[HSE06] C17H14NOP (P-1, No. 2): theoretical minimum direct band gap = 3.68 eV, theoretical band gap in the presence of spin-orbit coupling = 3.64 eV
[HSE06] CsTbCdCl6 (P312, No. 149) (remark: 4f levels left out): theoretical minimum direct band gap = 5.66 eV
[HSE06] Li2PoBr6 (P-31m, No. 162): theoretical minimum direct band gap = 3.48 eV, theoretical band gap in the presence of spin-orbit coupling = 2.16 eV, theoretical E_g^dir (with SOC) = 2.16 eV
[HSE06] Tl3Y2USe6 (C2/m, No. 12): theoretical minimum direct band gap = 1.60 eV
[HSE06] SnSb4Te7 (P-3m1, No. 164): theoretical minimum direct band gap = 0.42 eV, theoretical band gap in the presence of spin-orbit coupling = 0.00 eV
[HSE06] Tl3Cu2O4 (C2/c): theoretical minimum direct band gap = 1.09 eV, theoretical band gap in the presence of spin-orbit coupling = 1.07 eV
[r²SCAN] KHgAlF6 (P-31c, No. 163): theoretical minimum direct band gap = 3.85 eV, theoretical band gap in the presence of spin-orbit coupling = 3.68 eV
[HSE06] K3ScS3 (C2/m, No. 12): theoretical minimum direct band gap = 3.65 eV, theoretical band gap in the presence of spin-orbit coupling = 3.65 eV